[r2SCAN ΔSCF on r2SCAN+rVV10 geometries] bare, unpassivated (110) RuAl, surface Ru atom (bonded to 6 Al and 4 Ru, and to Cl of the adsorbate; 0.1 Å above the adsorbate-free surface's top heavy atom; one of 5 alike) beside reacted TiCl4 (split into Cl3Ti (on Al and Ru) and Cl (on Al and Ru)), areal coverage of 1.00 per square nanometer (remark: its lab check passed, but had no case like this; other products may be lower): core-level Ru 3d5/2 binding-energy shift (relative to the substrate's own line) = -0.03 eV, initial-state part of the Ru 3d5/2 shift (relative to the substrate's own line) = 0.14 eV, final-state (screening) part of the Ru 3d5/2 shift (relative to the substrate's own line) = -0.17 eV